First-principles data

ωB97M-V/SMD//B3LYP-D4 predicts that the aqueous cleavage of the Si-O bond of Si(C(CH₃)₃)(OH)₂-OSiH₃ (a cluster model of a low-k film or a silane's monolayer) by HF (with 3 extra explicit water molecules and 1 M etchant, via an associative route) (remark: this method missed its lab check) has an electronic energy of the post-reaction complex with respect to the separated reactants of -49.3 kJ/mol.

ωB97M-V/SMD//B3LYP-D4 predicts that Ga–As bond cleavage in Ga(OH)₂(H₂O)-AsH₂ (a cluster model of GaAs) by HF in aqueous solution (4 additional explicit waters, etchant concentration 1 mol/L, via initial coordination of the entering group to the metal) (remark: this method missed its lab check; includes the metal's uptake of water; the metal may hold too few waters) has an electronic energy of the post-reaction complex with respect to the separated reactants of -73.6 kJ/mol.

ωB97M-V/SMD//B3LYP-D4 gives the aqueous cleavage of the Si-N bond of Si(NH2)3-NH2 (a cluster model of silicon nitride) by F⁻ (6 further explicit waters, etchant at 1 mol/L, associative path) (remark: this method missed its lab check) an electronic energy of the post-reaction complex with respect to the separated reactants of -94.0 kJ/mol.

ωB97M-V/SMD//B3LYP-D4 gives the aqueous cleavage of the Si-O bond of Si(OSiH3)(OH)2-OSiH3 (a cluster model of SiO2) by H3PO4 (4 further explicit waters, etchant at 1 mol/L, associative path) (remark: this method missed its lab check) an electronic energy of the post-reaction complex with respect to the separated reactants of -43.6 kJ/mol.

ωB97M-V/SMD//B3LYP-D4 predicts that Si–Ge bond oxidation by aqueous H₂O₂/HF in the SiH(OH)₂-GeH₃ cluster model of SiGe (microsolvated by 3 additional waters, 1 M etchant with its components preassociated, oxidation via a stepwise route) (remark: this method missed its lab check) has an electronic energy of the post-reaction complex with respect to the separated reactants of -525.6 kJ/mol.

ωB97M-V/SMD//B3LYP-D4 predicts that the aqueous cleavage of the Si-N bond of Si(OPO(OH)2)(OH)2-NHSiH3 (a cluster model of nitride in phosphoric acid) by two HF (3 additional explicit water molecules, 1 M preassociated etchant, associative pathway) (remark: this method missed its lab check) has an electronic energy of the post-reaction complex with respect to the separated reactants of -177.1 kJ/mol.

ωB97M-V/SMD//B3LYP-D4 predicts that the aqueous cleavage of the Si-Si bond of SiF-Si across the dimer of a nine-atom cage cut from Si(100) and capped with H (a cluster model of silicon) by water (in neat water with 3 additional explicit waters, associative route) (remark: this method missed its lab check) has an electronic energy of the post-reaction complex with respect to the separated reactants of -117.8 kJ/mol.

ωB97M-V/SMD//B3LYP-D4 predicts that the aqueous cleavage of the Si-O bond of Si(OH)3-OSi(OH)2F (a cluster model of SiO2) by HF with H3O⁺ (3 further explicit waters, etchant at 1 mol/L, its parts already together, associative path) (remark: this method missed its lab check) has an electronic energy of the post-reaction complex with respect to the separated reactants of -71.2 kJ/mol.

ωB97M-V/SMD//B3LYP-D4 predicts that the aqueous cleavage of the Si-H bond of Si-H at a corner of a ten-atom cage cut from silicon and capped with H, as on a (111) face (a cluster model of silicon) by water (helped by NH3) (3 further explicit waters, etchant at 1 mol/L, associative path) (remark: this method missed its lab check) has an electronic energy of the post-reaction complex with respect to the separated reactants of -52.9 kJ/mol.

ωB97M-V/SMD//B3LYP-D4 predicts that the cleavage of the Si–N bond in the silicon nitride model cluster Si(OH)₂F-NHSiH₃ by aqueous HF₂⁻ in the presence of NH₄⁺ (3 additional explicit water molecules, 1 M preassociated etchant, associative pathway) (remark: this method missed its lab check) has an electronic energy of the post-reaction complex with respect to the separated reactants of -112.6 kJ/mol.

ωB97M-V/SMD//B3LYP-D4 predicts that the hydrolysis of the Si–N linkage of the SiF₂-NH moiety in a ring-shaped silicon nitride model cluster, SiF₂NH(SiH₂NH)₃, in water with H₃O⁺ acting as the acid (with 3 extra explicit water molecules and 1 M etchant, via an associative route) (remark: this method missed its lab check) has an electronic energy of the post-reaction complex with respect to the separated reactants of -128.8 kJ/mol.